ordered SnTe$_{0.5}$S$_{1.5}$ (#12) was studied in r2SCAN+rVV10, where its mean Bader effective charge Q$_B$ of Sn equals 1.48 e, its mean Bader effective charge Q$_B$ of Te equals -0.35 e and its mean Bader effective charge Q$_B$ of S equals -0.87 e.

Within DFT-r2SCAN, K$_2$Tl$_2$OsO$_6$ (#12) is found to have a nearest-neighbour Os–O distance of 1.84 Å, a nearest-neighbour Tl–O distance of 2.48 Å and a nearest-neighbour K–O distance of 2.64 Å.